DFT results

[DFT (r2SCAN)] HfCuSi [I4/mmm]: signed spin polarisation of the current (majority +, minority −) = 0.00 %, min. plasma freq. over all directions = 4.18 eV, maximum plasma frequency over all directions = 4.52 eV, ρλ figure of merit = 16.5 10⁻¹⁶ Ω m², ρλ along the best axis = 15.7 10⁻¹⁶ Ω m², product of bulk resistivity and mean free path along the least favourable axis = 18.5 10⁻¹⁶ Ω m²
[DFT (r2SCAN)] MnGaAl [P4/nmm]: signed spin polarisation of the current (majority +, minority −) = 0.00 %, min. plasma freq. over all directions = 2.32 eV, maximum plasma frequency over all directions = 5.87 eV, ρλ figure of merit = 13.6 10⁻¹⁶ Ω m², ρλ along the best axis = 9.8 10⁻¹⁶ Ω m², product of bulk resistivity and mean free path along the least favourable axis = 62.4 10⁻¹⁶ Ω m²